DFT results

TiCo$_{6}$Al$_{5}$(010) [Cmmm], slab thickness = 12.0 Å by HSE12 -> calculated energy band gap 0.00 eV
Ca$_{3}$Mg$_{2}$Cu$_{2}$P$_{4}$ [P$\bar{3}$m1], neutral calcium on the magnesium site (CaMg), 33-site supercell, all Δμ = 0 relative to the elemental phases by PBEsol+D3 (remark: doubtful: it includes the strain energy of another functional's geometry) -> E$_{f}$ -0.09 eV